Simulation summary

Q: What does PBEsol give for a neutral Rh-on-Y antisite in YRh2Sn (P63/mmc) (32-atom cell, from the pure elements)?
A: The formation energy is 2.9 eV.

Task: estimate the LDA+U result for elpasolite-type K<sub>2</sub>LiFeF<sub>6</sub>.
Answer: maximum local spin moment 4.274 Bohr magnetons

Q: What does r2SCAN give for a (110)-oriented HfTiCu surface (No. 107) (6.4 Å film)?
A: The work function is 3.9 eV.

Task: estimate the PBEsol result for a (001)-oriented Pb<sub>5</sub>S<sub>4</sub>Te surface (No. 71) (10.6 Å film).
Answer: surface formation energy 0.5 J/m2